Calculated properties

amorphous InGaZnO4 (cooled at 3 K/ps), Zn atom (bonded to 5 O; 3.27 Å from the defect) at an O vacancy (charge 0; the missing O was bonded to 1 In, 1 Ga and 1 Zn; nearest metals In at 1.7 Å, Zn at 2.0 Å, Ga at 2.1 Å, Zn at 2.8 Å and Ga at 3.1 Å) | r²SCAN (remark: not checked against measurements; a learned potential made the glass; it may ionize in a larger cell; with the core hole its sign may differ) | initial-state Zn 1s core-level shift (CLS) from the mean Zn binding energy in the defect-free film: -0.01 eV | initial-state Zn 1s core-level binding energy shift relative to the same atom in the defect-free structure: 0.09 eV